{"compound": "ScGaO3 (0 1 0) surface", "space_group": "Pna2_1, no. 33", "method": "band alignment (HSE06, as a correction to r2SCAN)", "remark": "a learned potential puts a cut that couldn't be used 0.30 J/m² lower", "ΔE_c vs cubic SiC (HSE06) [eV]": 0.97, "HSE06 hole injection barrier from cubic SiC [eV]": 2.18, "minimum band offset relative to cubic SiC at the most stable surface (HSE06) [eV]": 0.97}
{"compound": "GdAlO3 perovskite (1 1 2) surface", "space_group": "Pnma, no. 62", "system": "against: SiC", "method": "band alignment (HSE06, as a correction to r2SCAN)", "remark": "about 0.3 eV more on a face of like energy", "ΔE_c vs cubic SiC (HSE06) [eV]": 3.25}